Compound & Case & Method & Remark & Electronic reaction energy [eV] & Reaction free energy with each gas at 1 bar (200 °C) [eV] & Reaction free energy with each gas at 1 bar (300 °C) [eV] & Reaction free energy with each gas at 1 bar (400 °C) [eV] \\
\hline
reaction Hf(N(CH3)2)3Cp(g) + (CH3)3CNH2(g) → HfN(s) + CpH(g) + CH3C(CH2)CH3(g) + 5/2 HN(CH3)2(g) + 1/2 CH3NCH2(g) & - & rev-vdW-DF2 & this method missed its lab check, putting depositions too far uphill & 1.03 & -1.38 & -1.84 & -2.29 \\
the reaction Rh(hfac)(CO)2(g) + 9/4 N2H4(g) → Rh(s) + CO2(g) + 4 HCN(g) + 2 CO(g) + 1/4 N2(g) + 6 HF(g) & hfac: hexafluoroacetylacetonate & rev-vdW-DF2 & this method missed its lab check, putting depositions too far uphill & 2.39 & -5.71 & -7.22 & -8.73 \\
net deposition reaction MoCl$_5$(g) + 11/3 SiH$_3$CH$_3$(g) = MoSi$_2$(s) + 5/3 SiCl$_3$CH$_3$(g) + 9/2 H$_2$(g) + 2 CH$_4$(g) & - & optB88-vdW//rev-vdW-DF2 & this method missed its lab check, putting depositions too far uphill & -5.34 & -6.80 & -7.09 & -7.39 \\
reaction Pt(CH3)2(cod)(g) + 2 HCHO(g) → Pt(s) + 5 C2H2(g) + 2 CO(g) + 6 H2(g) & cod: 1,5-cyclooctadiene & rev-vdW-DF2 & this method missed its lab check, putting depositions too far uphill & 13.43 & 4.88 & 3.43 & 1.96 \\